Formula	Space group	Theory	Result
Na3CeSb2Te6	C2/m	r²SCAN+rVV10	nearest neighbours (Sb–Te) 3.07 Å; nearest neighbours (Na–Te) 3.16 Å; nearest neighbours (Ce–Te) 3.19 Å
tetragonal Zr₅S₄	I4/m, #87	r²SCAN	mean Bader charge (Zr) 1.18 e; mean Bader charge (S) -1.47 e
monoclinic Mg₂Pd₈Ga	C2/m, #12	r²SCAN	unscreened plasma energy of free electrons 4.26 eV; least unscreened plasma energy over polarisations 3.35 eV; plasmonic quality −ε1/ε2 at 633 nm 0.40; sunlight absorbed by an opaque piece 36 %; daylight through a 10 nm film 26 %; width of hyperbolic range 0.00 eV
tetragonal FeCo₇	P4/mmm, #123	r²SCAN	elastic constant (C11) 253 GPa; elastic constant (C12) 189 GPa; elastic constant (C13) 178 GPa; elastic constant (C33) 250 GPa; elastic constant (C44) 139 GPa; elastic constant (C66) 149 GPa
tetragonal La₂Pd₄Ga₃Bi	P4̄m2, #115	r²SCAN	formation energy -0.81 eV per atom
trigonal Tm₂CBrCl	P3m1, #156	r²SCAN+rVV10	volume 21.5 Å³ per atom
monoclinic Ir₂GeSi	P2₁/c, #14	r²SCAN	reflectance (450 nm) 43 %; reflectance (550 nm) 40 %; reflectance (633 nm) 37 %; reflectance (650 nm) 37 %
orthorhombic CaPdPt₂O₆	Cmmm, #65	r²SCAN	gap slope with pressure 16.2 meV/GPa; calculated gap slope with log volume -3.26 eV; calculated least direct gap slope with log volume -3.25 eV; hydrostatic bulk modulus 201 GPa
orthorhombic LaYCoCu	Amm2, #38	r²SCAN	elastic constant (C11) 86.2 GPa; elastic constant (C12) 41.3 GPa; elastic constant (C13) 46.4 GPa; elastic constant (C22) 73.5 GPa; elastic constant (C23) 38.6 GPa; elastic constant (C33) 75.7 GPa
triclinic C₁₃H₁₂N₂O₃	P1̄, #2	r²SCAN+rVV10	bulk modulus 14 GPa
Ca2Pd6Ge	P-3m1	r²SCAN	interband ε2 (3 eV) 11; interband ε2 (5 eV) 5.2
SrAu6Ge2	C2/m	r²SCAN	mean Bader basin volume (Sr) 18.3 Å³; mean Bader basin volume (Au) 22.8 Å³; mean Bader basin volume (Ge) 16.3 Å³